With r2SCAN molecular dynamics, we obtain for one impact of a neutral 25 eV Xe atom on Br-passivated 2×1 Si(100) surface with each dimer atom capped by a single Br (normal incidence, aimed 0.1 Å from the highest Si atom, on a line passing 0.77 Å from an Br 2.1 Å above the top and 0.10 Å from an Si at the top, slab at 0 K, depths below the host's highest atom, negative above it) (remark: one trajectory, not a mean) a kinetic energy of the slab (at 675.3 fs) of 4.10 eV.